| crystal | case | theory | remark | result |
|---|---|---|---|---|
| 5-layer stack of WS2 in AbA BcB CaC BcB CaC stacking | stacking written from the bottom layer up, anion sites capitalized | r2SCAN+rVV10 | not checked against measurements | conduction band minimum relative to the vacuum above (at K) -4.096 eV; share of the conduction band minimum on layer 1 from the bottom 100 %; share of the conduction band minimum on layer 2 from the bottom 0.00 %; share of the conduction band minimum on layer 3 from the bottom 0.00 %; share of the conduction band minimum on layer 4 from the bottom 0.00 %; share of the conduction band minimum on layer 5 from the bottom 0.00 % |
| a 5-layer stack of BN in Ab Ba Ac Cb Bc stacking | sites lettered from the bottom, anions in capitals | rev-vdW-DF2 with spin-orbit coupling | not checked against measurements | conduction band minimum relative to the vacuum above (at M) -1.747 eV; share of the conduction band minimum on layer 1 from the bottom 1 %; share of the conduction band minimum on layer 2 from the bottom 6 %; share of the conduction band minimum on layer 3 from the bottom 21 %; share of the conduction band minimum on layer 4 from the bottom 46 %; share of the conduction band minimum on layer 5 from the bottom 26 % |
| 5-layer stack of WSe2 in AbA BcB CbC BcB CbC stacking | stacking written from the bottom layer up, anion sites capitalized | r2SCAN+rVV10 | not checked against measurements | conduction band minimum relative to the vacuum above (at 0.53 of the way from Γ to K) -3.850 eV; share of the conduction band minimum on layer 1 from the bottom 8 %; share of the conduction band minimum on layer 2 from the bottom 22 %; share of the conduction band minimum on layer 3 from the bottom 34 %; share of the conduction band minimum on layer 4 from the bottom 27 %; share of the conduction band minimum on layer 5 from the bottom 10 % |
| 5-layer stack of MoS2 in AbA CaC AbA BcB CbC stacking | stacking written from the bottom layer up, anion sites capitalized | r2SCAN+rVV10 | not checked against measurements | conduction band minimum relative to the vacuum above (at K) -4.500 eV; share of the conduction band minimum on layer 1 from the bottom 0.00 %; share of the conduction band minimum on layer 2 from the bottom 100 %; share of the conduction band minimum on layer 3 from the bottom 0.00 %; share of the conduction band minimum on layer 4 from the bottom 0.00 %; share of the conduction band minimum on layer 5 from the bottom 0.00 % |